Task: estimate the PBEsol result for Bi1 Cl6 Hg1 Rb1 (P312).
Answer: C44 5.17 GPa, maximum zone-centre phonon frequency ω_max of the modelled cell 243.8 cm^-1, Poisson's ratio ν_H in the Hill approximation 0.346, speed of sound (longitudinal, polycrystalline) 2.198 km/s, transverse sound velocity v_t of the polycrystalline aggregate 1.067 km/s and θ_D^el 110.8 K

Task: estimate the PBEsol result for In6AsSb5 (P3m1).
Answer: C44 18.35 GPa, Poisson's ratio ν_H in the Hill approximation 0.298, empirically predicted hardness H_V 3.104 GPa, speed of sound (longitudinal, polycrystalline) 3.553 km/s, transverse sound velocity v_t of the polycrystalline aggregate 1.906 km/s and θ_D^el 196.4 K